Simulation summary

trigonal KInBr3 in P-3, Si atom occupying an In lattice site (site 2 of 2), site fraction 1/8
functional: PBEsol
substitution energy E_sub: 1.80 eV

orthorhombic AuCu3In in Imma, (1 0 0) face, 8.2 Å slab
functional: r2SCAN+SOC
remark: doubtful: it includes the strain energy of another functional's geometry
surface energy per unit area: 1.26 J/m2